Computed values

We ran GGA-PBEsol on Sn_Hf⁰ in Hf2CSn MAX phase in P63/mmc (32-atom simulation cell) and found that its density of states within about 0.4 eV of the Fermi level is 0.346 states/eV per atom.
When V_N⁰ in WC-type WN (36-atom simulation cell) is calculated with GGA-PBE, the density of states within about 0.4 eV of the Fermi level is 0.478 states/eV per atom.
We ran GGA-PBEsol on V_La⁰ in CaCu5-type LaNi5 (36-atom simulation cell) and found that its density of states within about 0.4 eV of the Fermi level is 1.216 states/eV per atom, its spin polarisation near the Fermi level is -37.37 % and its largest spin moment on one atom is 0.482 μB.
When LaY in P-6m2 is calculated with GGA-PBEsol, the density of states within about 0.4 eV of the Fermi level is 1.662 states/eV per atom.
We ran rSCAN on V_W⁰ (site 2 of 2) in NbW2MoSe8 in Pmm2 (24-atom simulation cell) and found that its density of states within about 0.4 eV of the Fermi level is 0.610 states/eV per atom.
We ran LDA on Au5Sn in R32 (remark: doubtful) and found that its density of states within about 0.4 eV of the Fermi level is 0.266 states/eV per atom.
We ran GGA-PBEsol on CdB4Sn in Pmmm and found that its density of states within about 0.4 eV of the Fermi level is 0.254 states/eV per atom.
When Cd_Al (site 2 of 2) in InAl3As4 in I4/mmm (substituted fraction x = 1/12) is calculated with GGA-PBEsol, the density of states within about 0.4 eV of the Fermi level is 0.422 states/eV per atom.